Computed values

| Crystal | Symmetry | System | Functional | Remark | Isotropic ⁹¹Zr HFCC [MHz] |
|---|---|---|---|---|---|
| monoclinic ZrO$_{2}$ | P2$_{1}$/c, monoclinic | $\mathrm{Sr_{Zr}}$ defect, charge -1, spin 1/2, about C1 symmetry, nucleus: Zr with 7 O at 2.05 to 2.25 Å, 3.14 Å from the atom with the most spin | DD-PBE0 on HSE06 geometries | this charge is never the stable one; the isotropic part is numerically unsure by about 3 MHz; the isotropic part lacks core polarization | 3.95 |
| HfZrO$_{4}$ | Pc, monoclinic | $\mathrm{N_{O}}$-$\mathrm{Ta_{Hf}}$ pair, polar orthorhombic phase, Hf and Zr in alternate (001) planes, charge +1, spin 1/2, on the O site with 2 Hf and 1 Zr at a mean 2.11 Å, about C1 symmetry, nucleus: Zr with 6 O at 2.03 to 2.26 Å and 1 N at 2.28 Å, 2.28 Å from the atom with the most spin | DD-PBE0 on HSE06 geometries | hardly checked against measurements for such a metal; this charge is never the stable one; the isotropic part is numerically unsure by about 3 MHz; the isotropic part lacks core polarization | 8.66 |